Computed values

Q: What does r²SCAN give for Ni2BeSi (Fm-3m)?
A: The total magnetic moment per atom is 0.00 μ_B/atom.